GaBNP (#187), under biaxial strain of -1% in the (0001) plane
functional: DFT-LDA
hole mass (harmonic mean over directions): 0.195 m_e
energy relative to the unstrained cell: 6.032 meV/atom
mean in-plane stress, positive in tension: -6.223 GPa